Calculated properties

cubic indium phosphide (space group F-43m), Be-Si pair (Be_In–Si_In), charge 0, Cs symmetry, local vibrational mode: the 6th highest of 12 found about its light atoms by r2SCAN (remark: further local modes may be missing; the cell may be too small) -> vibration angle of the defect's Be atom from a ⟨110⟩ direction 17 deg